Calculated properties

When the point defect Y$_\text{Ba}$ (9-fold site) in hexagonal Al$_{5}$Ba$_{5}$P (P$\bar{6}$m2, hexagonal) (1 in 15) is calculated with PBEsol, the substitution energy is 0.5 eV.
We ran r²SCAN on monoclinic Mg$_{6}$Te$_{5}$Se (C2/m, monoclinic) and found that its B$_{0}$ is 52 GPa.
When the neutral point defect Li$_\text{i}$ in triclinic FeScLa$_{2}$O$_{6}$ (P$\bar{1}$, triclinic) (30-atom cell) is calculated with HSEsol (remark: not the ground state), the calculated widest gap in the density of states around E$_{F}$ is 1.371 eV, the calculated E$_{LUMO}$ − E$_{HOMO}$ is 0.226 eV, the total magnetic moment per cell is 14 Bohr magnetons and the largest atomic spin magnetic moment is 4.122 Bohr magnetons.
We ran r2SCAN+rVV10 on AlB2-type TiB2 (P6/mmm) and found that its density of electronic states g(E) within roughly 0.4 eV on either side of the Fermi level is 0.133 states/eV per atom.
When the neutral point defect Mg$_\text{Cd}$ (site 3 of 3) in monoclinic Cd$_{3}$Mg$_{3}$S$_{5}$Te (Cm, monoclinic) (36-atom cell, from the pure elements) is calculated with LDA (remark: doubtful: it includes the strain energy of another functional's geometry), the formation energy E$_{f}$ is -1.6 eV.
We ran PET-MAD-S 1.6 (machine-learned potential) on CdSb2 (P-3m1) and found that its heat of formation is 0.0 eV atom⁻¹.
We ran PBEsol on orthorhombic SnGa$_{4}$Sb$_{2}$Te (Fmm2, orthorhombic) and found that its lattice parameter a is 8.700 angstrom, its b-axis lattice constant is 26.03 angstrom, its c-axis lattice parameter is 12.33 angstrom, its mass density is 5.487 g/cm^3, its ⟨d$_{NN}$⟩ is 2.634 angstrom and its average distance between Te and its 4 nearest neighbours is 2.755 angstrom.
When the (11$\bar{2}$0) surface of trigonal ordered AlP$_{0.25}$As$_{0.75}$ (P3m1, trigonal) (4.0 Å film) is calculated with r2SCAN+rVV10, the surface energy σ is 0.8 J m-2.
We ran r2SCAN+rVV10 on the neutral point defect Co$_\text{V}$ in tetragonal Co$_{2}$VMg (P4/mmm, tetragonal) (32-atom cell, from the pure elements) (remark: doubtful: it includes the strain energy of another functional's geometry) and found that its formation energy E$_{f}$ is 0.8 eV.
When tetragonal AuAgCu$_{4}$Y$_{6}$ (I4/mmm, tetragonal) is calculated with PET-MAD-S 1.6 (machine-learned potential), the arithmetic mean of the Voigt and Reuss shear moduli is 31.91 GPa, the VRH-averaged elastic modulus E is 83.45 GPa, the ω$_{max}$(Γ) of the simulation cell is 164.9 1/cm, the enthalpy of mixing ΔH$_{mix}$ from the P4/mmm end members Y$_{3}$Cu$_{2}$Au and Y$_{3}$Cu$_{2}$Ag is -2.303 meV per atom, the Poisson's ratio (Hill) is 0.308 and the longitudinal sound velocity v$_{l}$ (polycrystalline) is 4.061 km/s.
When the neutral point defect Si$_\text{i}$ in tetragonal CuPt$_{3}$Sc$_{2}$Si$_{4}$ (P$\bar{4}$m2, tetragonal) (40-atom cell, from the pure elements) is calculated with MACE-MPA-0 (machine-learned potential), the formation energy E$_{f}$ is 2.3 eV.
We ran HSE06 on a neutral Zn vacancy in ZrZnGa2 (P4/mmm) (32-atom cell, from the pure elements) (remark: doubtful: it includes the strain energy of another functional's geometry) and found that its formation energy E$_{f}$ is 0.8 eV.
When the point defect Mn$_\text{Pd}$ in monoclinic PdTe$_{5}$ (P2/m, monoclinic) (1 in 4) is calculated with r²SCAN, the density of electronic states g(E) within roughly 0.4 eV on either side of the Fermi level is 0.396 states/eV per atom, the spin polarization near E$_{F}$ is 9.66 %, the total magnetic moment per cell is 3.607 Bohr magnetons and the largest atomic spin magnetic moment is 3.972 Bohr magnetons.
When tetragonal Ni$_{3}$Co$_{2}$ (I4/mmm, tetragonal) is calculated with r²SCAN, the density of electronic states g(E) within roughly 0.2 eV on either side of the Fermi level is 0.779 states/eV per atom, the spin polarization near E$_{F}$ is -62.57 % and the largest atomic spin magnetic moment is 1.976 Bohr magnetons.
When the point defect Zn$_\text{Mg}$ in orthorhombic Mg$_{3}$Sr$_{4}$ (Cmmm, orthorhombic) (1 in 12) is calculated with r²SCAN, the density of electronic states g(E) within roughly 0.4 eV on either side of the Fermi level is 1.017 states/eV per atom.
We ran PBEsol on ZnHfN2 (I-42d) and found that its electron band mass is 0.60 m₀.
We ran HSE06 on the (11$\bar{2}$0) surface of trigonal Al$_{6}$NiRh$_{3}$ (P3m1, trigonal) (8.2 Å film) (remark: doubtful: it includes the strain energy of another functional's geometry) and found that its surface energy σ is 1.7 J m-2.
We ran PBEsol on the point defect As$_\text{Se}$ in tetragonal Zn$_{3}$SSe$_{2}$ (I$\bar{4}$m2, tetragonal) (1 in 10) (remark: doubtful: the moment doesn't fit the electron count, so bands are partly filled on this k-mesh) and found that its total magnetic moment per cell is 0.750 Bohr magnetons and its largest atomic spin magnetic moment is 0.134 Bohr magnetons.
When tetragonal W$_{2}$Ti$_{2}$CN (I$\bar{4}$m2, tetragonal) is calculated with PBEsol+DMFT, the highest long-lived on-site d-electron moment in the paramagnetic (PM) phase is 0.120 Bohr magnetons, the largest unscreened (instantaneous) d-shell local moment is 1.560 Bohr magnetons and the mass enhancement factor is 1.100.
When the point defect Cd$_\text{Au}$ in orthorhombic AuSr$_{2}$Ge$_{3}$ (Fmmm, orthorhombic) (1 in 4) is calculated with PBEsol, the density of electronic states g(E) within roughly 0.4 eV on either side of the Fermi level is 0.291 states/eV per atom.
We ran r²SCAN on orthorhombic MnCr$_{5}$ (Cmmm, orthorhombic) (remark: doubtful: a missing or small moment may come from starting with too little spin, or none) and found that its heat of formation is 0.3 eV atom⁻¹.
When the (110) surface of tetragonal CuCo$_{2}$Ti$_{3}$ (P4/mmm, tetragonal) (6.3 Å film) is calculated with PBEsol, the ⟨d$_{NN}$⟩ is 2.455 angstrom, the slab thickness d between the centres of the outermost atoms is 4.306 angstrom and the shortest nearest-neighbor distance is 2.341 angstrom.
We ran WC on the (11$\bar{2}$0) surface of rhombohedral Cu$_{2}$Ni$_{2}$Ru (R$\bar{3}$m, rhombohedral) (5.1 Å film) and found that its electron work function is 4.3 eV.
We ran EAM (force field) on orthorhombic Cu$_{12}$AlTi$_{3}$ (Fmm2, orthorhombic) and found that its arithmetic mean of the Voigt and Reuss shear moduli is 27.57 GPa, its VRH-averaged elastic modulus E is 73.98 GPa, its ω$_{max}$(Γ) of the simulation cell is 290.6 1/cm, its enthalpy of mixing ΔH$_{mix}$ from the Pmmn end members TiCu$_{3}$ and AlCu$_{3}$ is -1.143 meV per atom, its Poisson's ratio (Hill) is 0.342 and its longitudinal sound velocity v$_{l}$ (polycrystalline) is 3.991 km/s.